Computed values

We ran PBEsol + Boltzmann transport on Cu2LaSi2 (I4/mmm, #139) (remark: the same calculation in r2SCAN missed its lab check) and found that its electron mean free path at 295 K, as ρλ over the phonon-limited resistivity (along a) is 13.2 nm, its electron mean free path at 295 K, as ρλ over the phonon-limited resistivity (along c) is 11.7 nm, its current-weighted electron mean free path at 295 K (along a) is 14.1 nm and its current-weighted electron mean free path at 295 K (along c) is 12.9 nm. When the aqueous conversion of [Ni(NH2OH)(OH)(H2O)4]⁺ (octahedral, triplet, ligand bound by 1 amine N, protonated at O on N) to [Ni(NH2O)(H2O)4]⁺ (octahedral, triplet, ligand bound by 1 O on N and 1 amine N) (balanced by liquid water; ligand, in any protonation state: hydroxylamine) is calculated with ωB97M-V/SMD//B3LYP-D4 with no outer waters (remark: not checked against measurements), the standard Gibbs energy change at 25 °C is 28.7 kJ/mol. We ran r2SCAN on an O atom (bonded to 2 In and 2 Zn; 2.55 Å from the defect) (the lower in shift of 2 such) at an O vacancy with one H 3.0 Å away (charge -1; as H on metal; the missing O was bonded to 1 Ga and 2 Zn; the metals nearest to the vacant site are Ga at 1.6 Å, Zn at 1.7 Å, Zn at 2.0 Å, Zn at 3.0 Å and Zn at 3.2 Å) in amorphous In-Ga-Zn oxide (In:Ga:Zn = 5:1:3) (remark: not checked against measurements; a learned potential made the glass; it may ionize in a larger cell; metals trap two of the electrons, and in HSE06 such forms are almost never as stable as charge +1; without the cell's charged background, about 0.2 eV higher per unit of positive charge; with the core hole its sign may differ) and found that its initial-state O 1s binding-energy shift (relative to its element's mean in the defect-free film) is -0.31 eV and its initial-state O 1s binding-energy shift (relative to the same atom without the defect) is -0.12 eV. When N on O's site next to interstitial H in cubic Y2O3 (Ia-3) (charge +1, spin 1/2, about C1 symmetry, nucleus: O with 4 Y at 2.30 to 2.34 Å, 2.72 Å from the atom with the most spin) is calculated with HSE06 (remark: this charge is never the stable one), the isotropic ¹⁷O hyperfine coupling a is -20.3 MHz, the axial ¹⁷O hyperfine coupling b (A∥ = a + 2b) is -19.4 MHz, the quadrupole coupling eQVzz/h of ¹⁷O is -2.06 MHz, the field-gradient asymmetry η is 0.54, the net spin on the atom (in its Voronoi cell) is 0.117 electrons and the net s spin on the atom (in its PAW sphere) is 0.003 electrons. We ran rev-vdW-DF2 on TiCpCl3 adsorbed on Si-terminated C54-TiSi2(111) precovered with 5.1 I per nm² (1.36 nm² cell) and found that its longest Ti-C bond length within the adsorbate is 2.37 Å, its C-C bond length within the adsorbate is 1.42 Å and its Ti-Cl bond length within the adsorbate is 2.23 Å. When Nb-substituted Hf site in an a-HfO2 layer stack contacted by TiN(001) electrodes (2.1 angstrom from the electrode's outer atomic plane at interface no. 1, bonding partners 1 N and 5 O, 8.6×10¹³ per square centimetre) is calculated with HSE06 (remark: one site in one model), the number of Bader electrons that the electrode gains from the defect is -0.31 and the Bader charge of the Nb atom is 2.17 e. When polar orthorhombic Hf0.25Zr0.75O2 (space group 29) with cation-site Sc at 12.5% and compensating O vacancies on 3.12% of the O sublattice (fully relaxed, single Zr21Hf7Sc4O62 SQS) is calculated with r2SCAN (remark: not checked against measurements), the lattice constant a is 5.244 Å, the lattice constant b is 5.064 Å and the lattice constant c is 5.105 Å. We ran r2SCAN on SiO2 (P41212, #92) (low-cristobalite structure, sheared along [100] on the (011) plane, other five stress components relaxed) (remark: not checked against measurements; approximate; only a few wavevectors were tested) and found that its true stress at the first instability (an elastic one) is 17.2 GPa and its engineering shear strain at the first instability is 47.8 %. When Si(NH2)2(NHSiH3)2 + H2O2 → SiH3(NH2) + Si(NH2)2(OOH)(NHSiH3) (in water) (undissociated species, c = 1 mol/L, pure H2O as implicit solvent only) is calculated with PBE0-D3(BJ)/SMD//B3LYP-D4 (remark: checked against only a few measurements), the Gibbs energy of reaction at 25 °C is -19.9 kJ/mol. When a short-circuited metal/insulator/metal stack of monoclinic P21/c Hf0.5Zr0.5O2(001) with O-terminated IrO2(100) contacts on both sides (8 cation planes thick, ordered alloy, clamped to the polar phase's lattice, twofold axis a along the polar phase's long axis, rutile IrO2 strained to fit the film, abrupt single-domain model, at the narrower of its two interfaces) is calculated with r²SCAN+rVV10 (remark: not checked against measurements; the film reconstructed here), the areal density of contacts from the film's O to the electrode's Ir is 7.6 per nm², the shortest length of contacts from the film's O to the electrode's Ir is 1.94 Å, the mean length of contacts from the film's O to the electrode's Ir is 2.04 Å, the areal density of contacts from the film's Hf to the electrode's O is 5.0 per nm², the shortest length of contacts from the film's Hf to the electrode's O is 2.07 Å and the mean length of contacts from the film's Hf to the electrode's O is 2.16 Å. When an O vacancy in amorphous In-Hf oxide (In:Hf = 5:1) is calculated with HSE06 (remark: a learned potential made the glass; not checked against measurements; the RPA puts such levels lower in energy; leaves out sites that trap nothing; some of its traps are shallow in r2SCAN, and may ionise in a larger cell), the standard deviation over sites of the transition level (+2/0) is 0.35 eV, the standard deviation over sites of the transition level (+2/0, after any downhill hop at each charge) is 0.33 eV and the standard deviation over sites of the transition level (+2/0, with both charges kept at one site) is 0.39 eV. When the recoil ejection of F from the surface of reconstructed amorphous InGaZnO4 with OH, plus 5.2 HF per nm² (outward normal impulse on the fluorine atom, bound to 1 surface zinc atom and recessed 0.69 Å from the highest atom, 1.16 nm² simulation cell at 0 K) is calculated with r²SCAN molecular dynamics (remark: not checked against measurements; a learned potential made the glass), the outward kinetic energy left to the F once it has escaped (estimated after a recoil of 8.783 eV) is 2.63 eV. When gaseous V(vinyl)4 (name: tetravinylvanadium) is calculated with binary-encounter-Bethe (BEB) theory on Hartree-Fock orbitals with an ωB97M-V threshold (remark: not checked against measurements), the total electron-impact ionization cross section at 8 eV is 0.0314 Å², the total electron-impact ionization cross section at 10 eV is 0.160 Å², the total electron-impact ionization cross section at 12 eV is 1.44 Å², the total electron-impact ionization cross section at 15 eV is 4.16 Å², the total electron-impact ionization cross section at 20 eV is 9.00 Å² and the total electron-impact ionization cross section at 30 eV is 16.2 Å². When H atom adsorption on the (111) surface of Rh (Fm-3m, #225) (unreconstructed, with the B step (close-packed, with a triangular microfacet), on the vicinal (332) surface with terraces 12.3 Å wide, one H per 8.0 Å of step, with H at the step, bonded to 1 Rh of the terrace, 2 Rh of the step's foot and 1 Rh of the step's edge) is calculated with PBEsol (remark: not checked against measurements; on a coarse k-mesh; may be a saddle), the energy above its best site at the step is 0.22 eV. We ran r2SCAN on an O atom (bonded to 1 In and 2 Zn; 3.02 Å from the defect) at an O vacancy holding one H (charge -1; as H on metal; the missing O was bonded to 1 In, 1 Ga and 2 Zn; nearest metals Zn at 1.8 Å, Zn at 1.9 Å, Ga at 2.1 Å, In at 2.4 Å and In at 3.4 Å) in amorphous 2:3:1 indium-gallium-zinc oxide (remark: such values missed their lab check; a learned potential made the glass; metals trap two of the electrons, and in HSE06 such forms are almost never as stable as charge +1) and found that its quadrupole coupling C_Q of ¹⁷O is 3.04 MHz and its field-gradient asymmetry η is 0.39. When polar orthorhombic ZrO2 (space group 29) with cation-site La at 6.25% and compensating O vacancies on 1.56% of the O sublattice ((111) film, -1% biaxial strain, Zr30La2O63 SQS cell, homogeneous polarization switching via Pbcm with O crossing the cation planes) is calculated with HSE06 on r²SCAN+rVV10 geometries, the calculated band gap (at the transition state) is 4.82 eV.